| compound | space group | functional | result |
|---|---|---|---|
| WO5P | P2_12_12_1 | r2SCAN+U | effective density of valence states at 300 K 2.4e+20 per cm³; distance to the next valence band of its spin 0.00 eV; distance to the valence top of the other spin 2.04 eV |
| Cd2OS | Pnma | DFT-r2SCAN | distance to the next valence band 0.00 eV |
| NpP2O7 | Pa-3 | DFT-r2SCAN | volume 17.1 Å³/atom |
| Ni3AgZn4 | R-3m | DFT-r2SCAN | width of hyperbolic range 0.00 eV; mean interband ε2 from 800 to 2500 nm 14 |